Calculated properties

NiLa2Ge3 (Pmm2) by DFT (PBEsol) -> density of states within about 0.2 eV of the Fermi level 0.465 states/eV per atom, shear modulus (Hill average) 52.27 GPa, Young's modulus (Hill average) 130.7 GPa, Drude plasma energy (mean over directions) 2.359 eV, resistivity times mean free path, ρλ (mean over directions) 36.33 10⁻¹⁶ Ω m², Poisson's ratio (Hill average) 0.250
BaCu2Al (R-3m) by vdW-DF3-opt2 -> density of states within about 0.2 eV of the Fermi level 0.548 states/eV per atom, mean Fermi velocity 5.478 10⁵ m/s
Rh2RuLaB (P4/mmm) by DFT (PBEsol) -> density of states within about 0.2 eV of the Fermi level 0.730 states/eV per atom, shear modulus (Hill average) 86.36 GPa, Young's modulus (Hill average) 224.9 GPa, elastic constant C11 347.0 GPa, elastic constant C12 106.7 GPa, elastic constant C13 111.1 GPa
NbZrTa2Ge2 (I4mm) by DFT (PBEsol) -> density of states within about 0.2 eV of the Fermi level 0.381 states/eV per atom, shear modulus (Hill average) 68.58 GPa, Young's modulus (Hill average) 181.9 GPa, elastic constant C11 223.5 GPa, elastic constant C12 182.3 GPa, elastic constant C13 104.4 GPa
MoVTa2 (Fm-3m) by BEEF-vdW -> density of states within about 0.2 eV of the Fermi level 1.336 states/eV per atom, mean Fermi velocity 4.704 10⁵ m/s, shear modulus (Hill average) 64.02 GPa, Young's modulus (Hill average) 174.1 GPa, elastic constant C11 309.1 GPa, elastic constant C12 155.3 GPa
ZnCaCN (P4/nmm) by vdW-DF3-opt2 -> density of states within about 0.2 eV of the Fermi level 0.235 states/eV per atom
Ga2ScYN4 (P4/mmm) by HSE06 hybrid DFT -> density of states within about 0.2 eV of the Fermi level 0.023 states/eV per atom, shear modulus (Hill average) 138.2 GPa, Young's modulus (Hill average) 336.0 GPa, elastic constant C11 347.1 GPa, elastic constant C12 118.5 GPa, elastic constant C13 122.8 GPa
Ti2S (P63/mmc), in the Zr2S lattice by HSEsol -> density of states within about 0.2 eV of the Fermi level 0.541 states/eV per atom
Ni3InSn2 (P6/mmm), -3% biaxial strain in the (0001) plane by DFT-LDA -> density of states within about 0.2 eV of the Fermi level 0.385 states/eV per atom
SrZn2SnSi (I4mm) by WC -> density of states within about 0.2 eV of the Fermi level 0.241 states/eV per atom
Zr2Ti2PbP (I4mm) by HSE06 hybrid DFT -> density of states within about 0.2 eV of the Fermi level 0.550 states/eV per atom
ZnAuPd (Cm) by DFT (PBEsol) -> density of states within about 0.2 eV of the Fermi level 0.221 states/eV per atom, shear modulus (Hill average) 49.01 GPa, Young's modulus (Hill average) 133.9 GPa, Poisson's ratio (Hill average) 0.366, longitudinal speed of sound in a polycrystal 4.127 km/s, transverse speed of sound in a polycrystal 1.895 km/s
B5N3As2 (Imm2) by PBEsol+SOC -> density of states within about 0.2 eV of the Fermi level 0.042 states/eV per atom
AlInBa (I4/mmm) by HSE06 hybrid DFT -> density of states within about 0.2 eV of the Fermi level 0.424 states/eV per atom, shear modulus (Hill average) 18.87 GPa, Young's modulus (Hill average) 45.53 GPa, elastic constant C11 47.16 GPa, elastic constant C12 24.40 GPa, elastic constant C13 11.50 GPa
AuY2O2 (I4/mmm) by LDA (VWN) -> density of states within about 0.2 eV of the Fermi level 0.198 states/eV per atom
SrCuO2 (Cmcm), at 7.5 GPa by DFT (PBEsol) -> density of states within about 0.2 eV of the Fermi level 0.166 states/eV per atom
In2AsSb (P4/nmm) by AM05 -> density of states within about 0.2 eV of the Fermi level 0.372 states/eV per atom
RbAg2H3 (Immm), on the lattice of RbNa2H3 by r2SCAN meta-GGA -> density of states within about 0.2 eV of the Fermi level 0.098 states/eV per atom
ordered Sn0.5Ge2.5Pb (Cmm2) by HSE06 hybrid DFT -> density of states within about 0.2 eV of the Fermi level 0.066 states/eV per atom
PtCo5 (Cmmm) by TM -> density of states within about 0.2 eV of the Fermi level 1.052 states/eV per atom, spin polarisation near the Fermi level -71.50 %, largest spin moment on one atom 1.788 μB
Hf2V3Ag (R-3m) by MS0 -> density of states within about 0.2 eV of the Fermi level 1.048 states/eV per atom
TaMoWC3 (P-6), in the WMoCrC3 lattice by vdW-DF3-opt2 -> density of states within about 0.2 eV of the Fermi level 0.332 states/eV per atom
Zr2N (R-3m) by DFT (PBEsol) -> density of states within about 0.2 eV of the Fermi level 0.680 states/eV per atom, mean Fermi velocity 4.012 10⁵ m/s, Drude plasma energy (mean over directions) 4.632 eV, Drude plasma energy (in the basal plane) 4.550 eV, Drude plasma energy (along c) 4.792 eV, resistivity times mean free path, ρλ (mean over directions) 10.41 10⁻¹⁶ Ω m²
Mg5PdZn (P4/mmm) by HISS -> density of states within about 0.2 eV of the Fermi level 0.302 states/eV per atom